Na-In codoped zincblende ZnO with 25% and 25% of the cations replaced, respectively, stress-free, one quasi-random Zn24Na12In12O48 cell | HSE06 on r²SCAN+rVV10 geometries (remark: this method missed its lab check; a structure has almost no gap, so the k-mesh may be too coarse) | theoretical band gap (counting any defect levels): 1.1 eV
polar orthorhombic (Pca21) Hf0.5Zr0.5O2 with Y on 6.25% of the cation sites and Ta on 6.25% of the cation sites, clamped to the polar phase's (001) plane at -2% biaxial strain, in its own lowest orientation, one quasi-random Hf14Zr14Y2Ta2O64 cell | r²SCAN (remark: not checked against measurements) | theoretical band gap (counting any defect levels): 4.2 eV
monoclinic HfO2 (P21/c) with Ca on 3.12% of its metal sites, 1.56% of its O sites vacant as charge compensation and an extra 3.12% vacant without it, stress-free, one quasi-random Hf31CaO61 cell | HSE06 on r²SCAN+rVV10 geometries (remark: not checked against measurements; a structure wasn't relaxed in its final electronic state) | theoretical band gap (counting any defect levels): 0.9 eV
La-doped polar orthorhombic ZrO2 (Pca2₁) with La on 12.5% of cation sites and charge-compensating vacancies on 3.12% of O sites, (001) film at +2% biaxial strain, one quasi-random Zr28La4O62 cell | r²SCAN (remark: not checked against measurements; the polar phase is strongly distorted) | theoretical band gap (counting any defect levels): 4.2 eV
single-layer TiOBr2 with the NbOI2-type structure, relaxed from a polar start | PBEsol with spin-orbit coupling (remark: not checked against measurements) | theoretical band gap: 1.3 eV
polar orthorhombic (Pca21) HfO2 with Nd on 6.25% of the cation sites and compensating vacancies on 1.56% of the O sites, clamped to the polar phase's (111) plane at +2% biaxial strain, in its own lowest orientation, one quasi-random Hf30Nd2O63 cell | r²SCAN (remark: not checked against measurements; 4f levels left out) | theoretical band gap (counting any defect levels): 4.0 eV
Sc:HfO2 in the antipolar Pbca phase, 6.25 cation% Sc, with compensating V_O on 1.56% of O sites, clamped to the polar phase's (111) plane at -1% biaxial strain, in its own lowest orientation, one quasi-random Hf30Sc2O63 cell | HSE06 on r²SCAN+rVV10 geometries (remark: not checked against measurements) | theoretical band gap (counting any defect levels): 5.2 eV
wurtzite GaN with Ca on 8.33% of the cation sites and Hf on 8.33% of the cation sites, (0001) film at -2% biaxial strain, one quasi-random Ga40Ca4Hf4N48 cell, lowest unconstrained path found for polarization reversal in 48 formula units | HSE06 on r²SCAN+rVV10 geometries | theoretical band gap (at the transition state): 2.6 eV
La-doped polar orthorhombic HfO2 (Pca2₁) with La on 6.25% of cation sites and charge-compensating vacancies on 1.56% of O sites, (111) film at -1% biaxial strain, one quasi-random Hf30La2O63 cell, uniform polarization reversal with the polar and spacer layers swapping roles | HSE06 on r²SCAN+rVV10 geometries | theoretical band gap (at the transition state): 5.7 eV
Zn/Si co-substituted GaN in the layered hexagonal phase, kept flat, with cation-site fractions of 16.7% and 16.7%, respectively, clamped to the wurtzite phase's (0001) plane at +2% biaxial strain, one quasi-random Ga32Zn8Si8N48 cell | r²SCAN (remark: the same calculation in HSE06 missed its lab check) | theoretical band gap (counting any defect levels): 1.8 eV
layered hexagonal (held flat) GaN with Ca on 16.7% of the cation sites and Zr on 16.7% of the cation sites, clamped to the wurtzite phase's (0001) plane at 0% biaxial strain, one quasi-random Ga32Ca8Zr8N48 cell | HSE06 on r²SCAN+rVV10 geometries (remark: this method missed its lab check) | theoretical band gap (counting any defect levels): 2.8 eV
a bilayer of ZrSSe (Se-Zr-S from the bottom) on ZrS2 in AbC AbC stacking, sites lettered from the bottom, anions in capitals, strained to a common lattice | optB86b-vdW (remark: not checked against measurements) | theoretical band gap: 0.5 eV
Ce-doped polar orthorhombic ZrO2 (Pca2₁) with Ce on 6.25% of cation sites, (001) film at +2% biaxial strain, one quasi-random Zr30Ce2O64 cell, uniform polarization reversal through the tetragonal structure | HSE06 on r²SCAN+rVV10 geometries (remark: the tetragonal structure is no minimum here, so the path may pass by others) | theoretical band gap (at the transition state): 4.1 eV
two-layer SnSSe on PtSe2 heterostructure in the AbC AcB stacking, with Se-Sn-S sequence from the bottom in the top layer, sites lettered from the bottom, anions in capitals, strained to a common lattice | HSE06 on r²SCAN+rVV10 geometries (remark: not checked against measurements) | theoretical band gap: 1.1 eV
perovskite PbTiO3, (110) film at 0% biaxial strain, space group P1 | DD-PBE0 on r²SCAN+rVV10 geometries (remark: not checked against measurements) | theoretical band gap: 2.8 eV
Se-doped wurtzite Zn0.67Mg0.33O (4.17% anion substitution), stress-free, one quasi-random Zn32Mg16O46Se2 cell | HSE (remark: this method missed its lab check) | theoretical band gap (counting any defect levels): 2.8 eV
antiparallel ZnBr2/ZrSe2 heterobilayer (CdI2-type ZnBr2 on top) in AbC AcB stacking, sites lettered from the bottom, anions in capitals, strained to a common lattice | DFT-LDA (remark: not checked against measurements) | theoretical band gap: 0.2 eV
pair of identically oriented GaS monolayers stacked as AbbA BccB, under a vertical pressure of 4 GPa, sites lettered from the bottom, anions in capitals | HSE06 on r²SCAN+rVV10 geometries (remark: not checked against measurements) | theoretical band gap: 2.6 eV
Mg/Hf co-substituted GaN in the layered hexagonal phase, kept flat, with cation-site fractions of 16.7% and 16.7%, respectively, clamped to the wurtzite phase's (0001) plane at -2% biaxial strain, one quasi-random Ga32Mg8Hf8N48 cell | r²SCAN+rVV10 (remark: the same calculation in HSE06 missed its lab check) | theoretical band gap (counting any defect levels): 2.0 eV
polar orthorhombic (Pca21) HfO2 with Mg on 6.25% of the cation sites and compensating vacancies on 3.12% of the O sites, (111) film at 0% biaxial strain, one quasi-random Hf30Mg2O62 cell, lowest unconstrained path found for polarization reversal in 32 formula units | HSE06 on r²SCAN+rVV10 geometries | theoretical band gap (at the transition state): 5.9 eV
Sr/Sn co-substituted AlN in the layered hexagonal phase, kept flat, with cation-site fractions of 12.5% and 12.5%, respectively, stress-free, one quasi-random Al36Sr6Sn6N48 cell | r²SCAN+rVV10 (remark: the same calculation in HSE06 missed its lab check) | theoretical band gap (counting any defect levels): 1.8 eV
antipolar orthorhombic ZrO2 (Pbca) with Al substituting 6.25% of cation sites and 1.56% compensating O-site vacancies, dopants ordered plane by plane into adjacent cation planes perpendicular to the polar phase's c axis, stress-free, Zr30Al2O63 cell | HSE06 on r²SCAN+rVV10 geometries (remark: not checked against measurements) | theoretical band gap (counting any defect levels): 5.4 eV
tetragonal (P42/nmc) HfO2 with Tb on 18.8% of the cation sites and compensating vacancies on 4.69% of the O sites, stress-free, one quasi-random Hf26Tb6O61 cell | DFT-LDA (remark: not checked against measurements; the tetragonal cell is distorted, and is tetragonal only on average; nearer to cubic than to tetragonal; 4f levels left out) | theoretical band gap (counting any defect levels): 4.0 eV
rs-GaN with 25 cation% Mg and 25 cation% Ge, stress-free, one quasi-random Ga24Mg12Ge12N48 cell | GGA-PBEsol (remark: the same calculation in HSE06 missed its lab check) | theoretical band gap (counting any defect levels): 1.2 eV
Mn-doped layered hexagonal ZnO (25% of cation sites, layers held flat), stress-free, one quasi-random Zn36Mn12O48 cell | DFT-LDA (remark: the same calculation in HSE06 missed its lab check; a structure has almost no gap, so the k-mesh may be too coarse) | theoretical band gap (counting any defect levels): 0.0 eV
polar orthorhombic (Pca21) ZrO2 with La on 6.25% of the cation sites and compensating vacancies on 1.56% of the O sites, (001) film at -1% biaxial strain, one quasi-random Zr30La2O63 cell, uniform polarization reversal with the polar and spacer layers swapping roles | HSE06 on r²SCAN+rVV10 geometries | theoretical band gap (at the transition state): 5.1 eV
tetragonal (P42/nmc) HfO2 with Ba on 6.25% of the cation sites and Nb on 12.5% of the cation sites, stress-free, one quasi-random Hf26Nb4Ba2O64 cell | DFT-LDA (remark: not checked against measurements; the tetragonal cell is distorted, and is tetragonal only on average) | theoretical band gap (counting any defect levels): 2.8 eV
Ga-doped polar orthorhombic ZrO2 (Pca2₁) with Ga on 6.25% of cation sites and charge-compensating vacancies on 1.56% of O sites, (001) film at +1% biaxial strain, one quasi-random Zr30Ga2O63 cell, lowest unconstrained path found for polarization reversal in 32 formula units | HSE06 on r²SCAN+rVV10 geometries | theoretical band gap (at the transition state): 5.1 eV
wurtzite ZnO with Li on 25% of the cation sites and Ga on 25% of the cation sites, stress-free, one quasi-random Zn24Li12Ga12O48 cell, lowest unconstrained path found for polarization reversal in 48 formula units | HSE06 on r²SCAN+rVV10 geometries | theoretical band gap (at the transition state): 2.1 eV
TiO2:B (anatase, 3 B_Ti and 1 B_int in 16 formula units), lowest arrangement found, stress-free, space group P1 | HSE06 on r²SCAN+rVV10 geometries (remark: not checked against measurements) | theoretical band gap: 4.3 eV
monoclinic HfO2 (P21/c) alloyed with Mg and Mo at 3.12% and 3.12% of the metal sites, respectively, stress-free, one quasi-random Hf30MgMoO64 cell | GGA-PBEsol (remark: not checked against measurements) | theoretical band gap (counting any defect levels): 1.6 eV
Ti-doped polar orthorhombic Hf0.5Zr0.5O2 (Pca2₁) with Ti on 12.5% of cation sites, (001) film at 0% biaxial strain, one quasi-random Hf14Zr14Ti4O64 cell, uniform polarization reversal with oxygen crossing the cation planes, through Pbcm | HSE06 on r²SCAN+rVV10 geometries | theoretical band gap (at the transition state): 4.6 eV